tetragonal MnZn (P4/mmm, no. 123)
functional: SOGGA
density of states N(E) averaged over approximately EF ± 0.4 eV: 0.762 states/eV per atom
spin polarization near the Fermi level: -55.11 %
largest single-site spin moment (m_max): 3.167 μ_B
lab value: Mn0.50Zn0.50 (alloy, β1, CsCl type, Pm-3m): ordered moment = 3.4 μB (for Mn, canted, total Mn moment, neutron diffraction)

tetragonal Ti5InGa2 (I4/mcm, no. 140), neutral indium-on-titanium antisite (11-fold site), 32-atom cell
functional: hybrid DFT (HSE06)
density of states N(E) averaged over approximately EF ± 0.4 eV: 0.708 states/eV per atom

cubic Ti4Co7Ge6 (Im-3m, no. 229), germanium-site tungsten, 1 in 12
functional: DFT-PBEsol
density of states N(E) averaged over approximately EF ± 0.4 eV: 0.653 states/eV per atom

tetragonal Ir3PtGa4 (P4/mmm, no. 123)
functional: r2SCAN+D3(BJ)-ATM+SOC
density of states N(E) averaged over approximately EF ± 0.4 eV: 0.241 states/eV per atom